Calculated properties

LiSmSe2 (space group R-3m) | DFT (PBEsol) | E_f -1.55 eV/atom
TaNbN2 (space group Imm2), -1% biaxial strain in the (001) plane | PET-OMAD-S+D3(BJ) (machine-learned potential) | E_strained − E_unstrained 5.120 meV atom⁻¹ | mean in-plane stress σ_∥ (positive = tensile) -8.169 GPa
ScGeIO6 (space group P312) | HSE06 hybrid DFT (remark: doubtful: the cell's symmetry or starting geometry may have kept it from a lower structure) | onset of the high-absorption region (α ≥ 10/μm) 3.057 eV | reflectivity R(λ = 589 nm) 15.37 % | 589 nm refractive index 2.289 | imaginary refractive index (589 nm) 0.000 | 193 nm refractive index 1.979 | imaginary refractive index (193 nm) 0.749
MgTe (space group P42/mnm), +0.5% uniaxial strain along [100] | r2SCAN meta-GGA | onset of the high-absorption region (α ≥ 10/μm) 3.887 eV | reflectivity R(λ = 589 nm) 16.84 % | 589 nm refractive index 2.392 | imaginary refractive index (589 nm) 0.000 | 193 nm refractive index 1.783 | imaginary refractive index (193 nm) 2.230
C3H12AlN (space group R3m) | v2-sregTM | calculated bandgap 5.47 eV
mercury(II) telluride (space group F-43m) | r2SCAN-L | E_f -0.12 eV/atom [measured: formation enthalpy -33.89 kJ/mol]
SrP2 (space group P21/m) | DFT (PBEsol) | E_f -0.76 eV/atom
PtNi3Ge2 (space group P3m1) | optPBE-vdW | DOS near E_F (about ±0.4 eV) 0.520 states/eV per atom
IrPt2PdSi4 (space group Pm), +2% biaxial strain in the (010) plane | DFT-LDA | DOS near E_F (about ±0.2 eV) 0.219 states/eV per atom | E_strained − E_unstrained 7.605 meV atom⁻¹ | mean in-plane stress σ_∥ (positive = tensile) 4.108 GPa
Nb4CrOsB4 (space group P4/m) | rev-vdW-DF2 | DOS near E_F (about ±0.2 eV) 0.494 states/eV per atom
Cs2PbCl4 (space group C2/m) | WC | polycrystalline shear wave velocity 1.493 km/s | elastic Debye temperature θ_D 153.4 K
TaNb3Ni8Cu4 (space group Fmm2), at 5 GPa | r2SCAN meta-GGA | distance from nickel to the furthest atom in its first coordination sphere 2.625 angstrom | volume change -2.186 %
SrAuSeF (space group P4/nmm) | r2SCAN meta-GGA | CBM effective mass 0.26 mₑ
silver copper selenide (space group P6_3/mmc) | DFT (PBEsol) | frequency of the lowest Γ-point optical mode (negative values denote imaginary frequencies) -62.91 cm^-1 | reflectivity R(λ = 589 nm) 48.74 % | 589 nm refractive index 4.215 | imaginary refractive index (589 nm) 2.386 | 193 nm refractive index 1.685 | imaginary refractive index (193 nm) 2.264
C6H3F3 (space group C2/c), at 3 GPa | rVV10 | calculated bandgap 4.11 eV
In5GaP3Sb3 (space group P3m1), -1.2% uniaxial strain along [0001] | r2SCAN meta-GGA | atomic volume 29.1 Å3/atom